Computed values

Compound  Symmetry  System  Functional  Remark  Substitution energy [eV]
Bi2Te3-type diindium tritelluride  -  Ge_In defect, 1 of 14 replaced  HSE06+D3(BJ)  doubtful: it includes the strain energy of another functional's geometry  0.65
orthorhombic Sc5Si2Sb  No. 69  Ta_Sc defect (4-fold site), 1 of 20 replaced  optB88-vdW  doubtful: it includes the strain energy of another functional's geometry  0.80
orthorhombic Ca2IrPt3Si4  No. 21  Zr_Ca defect, 1 of 6 replaced  r²SCAN  -  0.30
hexagonal PdCu6Zn  No. 187  Cd_Pd defect, 1 of 6 replaced  PBEsol  -  0.66
Mo3Se4  R-3  I substituting for Se (3-fold site), 1 in 16  WC  doubtful: it includes the strain energy of another functional's geometry  -0.38
orthorhombic MgCu2SiS4  No. 31  Cr_Cu defect, 1 of 8 replaced  PET-OMat-S (machine-learned potential)  -  0.90
A15 Nb3Pt  Pm-3n  Ga substituting for Nb, 1 in 24  PET-MAD-S 1.6 (machine-learned potential)  -  -0.12
zinc orthosilicate-II  -  In_Zn defect, 1 of 12 replaced  PBEsol  -  1.56
tetragonal ZrAuGa2  No. 123  Cd_Ga defect, 1 of 16 replaced  PBEsol  doubtful  0.63
tetragonal ThSiSe  No. 139  Ni_Si defect, 1 of 10 replaced  r2SCAN+rVV10  doubtful  0.93
In3AlAs4  Cm  Ti substituting for Al (site 2 of 2), 1 in 6  BEEF-vdW  doubtful: it includes the strain energy of another functional's geometry  0.52
tetragonal La2CoPd3Ge4  No. 99  Y_La defect (18-fold site), 1 of 8 replaced  LDA  doubtful: it includes the strain energy of another functional's geometry  0.02
tetragonal NpSi3  No. 123  Hf_Np defect, 1 of 8 replaced  optB88-vdW  doubtful: it includes the strain energy of another functional's geometry  0.64
monoclinic calcium monoaluminate (CaAl2O4)  No. 11  Hf_Al defect (site 2 of 2), 1 of 8 replaced  vdW-DF2  doubtful: it includes the strain energy of another functional's geometry  2.66
monoclinic SrZn3  No. 12  Al_Zn defect (site 3 of 3), 1 of 27 replaced  PBEsol  -  -0.15
Sr2CaZn3Sn4  C222  Ba substituting for Sr, 1 in 6  r²SCAN  -  -0.26
TlSe-type indium(II) telluride  -  Bi_In defect (4-fold site), 1 of 16 replaced  HSE06  doubtful  1.19
tetragonal copper(II) oxide (CuO)  No. 131  Co_Cu defect, 1 of 16 replaced  r²SCAN  -  -1.94
trigonal BaGaP2O8  No. 147  C_P defect, 1 of 6 replaced  PET-OMat-S (machine-learned potential)  -  5.67
tetragonal BaMg2AgGe  No. 107  Sn_Ge defect, 1 of 5 replaced  HSE06  doubtful: it includes the strain energy of another functional's geometry  0.00
hexagonal hafnium diboride  -  Te_B defect, 1 of 16 replaced  PBEsol  -  9.75
cubic Sc3GaO  No. 221  N_O defect, 1 of 7 replaced  PBEsol  -  1.70
orthorhombic MgCd2HgTe4  No. 38  Ga_Cd defect, 1 of 8 replaced  r²SCAN  -  1.15
trigonal Cu2Al3  No. 164  Fe_Al defect (11-fold site), 1 of 18 replaced  PBEsol  doubtful  0.10